r2SCAN with spin–orbit coupling run on Ca2O5Te (C2/c), p-type conduction finished: (S²σ/τ)_max at room temperature = 8.4 ×10¹⁰ W/(m K² s), (S²σ/τ)_max at T = 600 K = 23 ×10¹⁰ W/(m K² s), (S²σ/τ)_max at T = 900 K = 33 ×10¹⁰ W/(m K² s)
r2SCAN+U with spin–orbit coupling run on Na2NiO2 (Cmc21), negative charge carriers (e⁻) finished: (S²σ/τ)_max at room temperature = 41 ×10¹⁰ W/(m K² s), (S²σ/τ)_max at T = 600 K = 62 ×10¹⁰ W/(m K² s), (S²σ/τ)_max at T = 900 K = 67 ×10¹⁰ W/(m K² s)